PET-MAD-S 1.6 (machine-learned potential) predicts that Al6NP3As2 in Pm has a Voigt–Reuss–Hill shear modulus of 47.31 GPa, a modulus of elasticity (Hill average) of 119.7 GPa, a frequency of the highest optical mode at Γ in the computed cell of 627.6 cm^-1, a polycrystalline Poisson's ratio ν (Hill average) of 0.265, a theoretical Vickers hardness (H<sub>v</sub>, empirical model) of 7.144 GPa and a polycrystalline longitudinal sound velocity of 7.011 km s⁻¹.